First-principles data

When the V3B4 (010) surface (Immm) (7.5 Å thick film) is calculated with r²SCAN, the average distance from each atom to its closest neighbor is 1.930 Å, the film thickness t from the outermost nuclear positions is 6.177 Å and the minimum distance between any two atoms is 1.713 Å.
When the (11-20) surface of CaAuAs (P-6m2) (19.5 Å film) is calculated with r²SCAN, the average distance from each atom to its closest neighbor is 2.712 Å, the film thickness t from the outermost nuclear positions is 17.93 Å and the minimum distance between any two atoms is 2.462 Å.
When the (001) surface of CuP2 (P21/c) (13.7 Å film) is calculated with r²SCAN, the average distance from each atom to its closest neighbor is 2.203 Å, the film thickness t from the outermost nuclear positions is 12.79 Å and the minimum distance between any two atoms is 2.135 Å.
We ran r²SCAN on the Ni3In (0001) surface (P63/mmc) (10.4 Å thick film) and found that its average distance from each atom to its closest neighbor is 2.502 Å, its film thickness t from the outermost nuclear positions is 8.803 Å and its minimum distance between any two atoms is 2.441 Å.
When the (100) surface of Fe2TlS2 (I4/mmm) (7.3 Å film) is calculated with GGA-PBEsol, the average distance from each atom to its closest neighbor is 2.283 Å, the film thickness t from the outermost nuclear positions is 5.916 Å and the minimum distance between any two atoms is 2.097 Å.
When the MgPd2Ga (110) surface (Fm-3m) (8.7 Å thick film) is calculated with r²SCAN, the average distance from each atom to its closest neighbor is 2.615 Å, the film thickness t from the outermost nuclear positions is 6.947 Å and the minimum distance between any two atoms is 2.571 Å.
When the Ti4In (010) surface (Immm) (5.8 Å thick film) is calculated with r²SCAN, the average distance from each atom to its closest neighbor is 2.796 Å, the film thickness t from the outermost nuclear positions is 4.229 Å and the minimum distance between any two atoms is 2.728 Å.
When the BaPd2SnSb (100) surface (P4/nmm) (4.7 Å thick film) is calculated with r²SCAN, the average distance from each atom to its closest neighbor is 2.755 Å, the film thickness t from the outermost nuclear positions is 2.866 Å and the minimum distance between any two atoms is 2.659 Å.
We ran HSE on the GaAlS2Se (010) surface (Cm) (11.2 Å thick film) and found that its average distance from each atom to its closest neighbor is 2.251 Å, its film thickness t from the outermost nuclear positions is 10.70 Å and its minimum distance between any two atoms is 2.155 Å.
We ran HSE on the Pb4CdTe5 (100) surface (C2/m) (7.7 Å thick film) and found that its average distance from each atom to its closest neighbor is 2.922 Å, its film thickness t from the outermost nuclear positions is 7.097 Å and its minimum distance between any two atoms is 2.824 Å.
When the (010) surface of LiCN (Pnma) (9.1 Å film) is calculated with HSE, the average distance from each atom to its closest neighbor is 1.448 Å, the film thickness t from the outermost nuclear positions is 7.405 Å and the minimum distance between any two atoms is 1.160 Å.
When the CoPS (010) surface (P21/c) (13.4 Å thick film) is calculated with r²SCAN, the average distance from each atom to its closest neighbor is 2.159 Å, the film thickness t from the outermost nuclear positions is 12.23 Å and the minimum distance between any two atoms is 2.113 Å.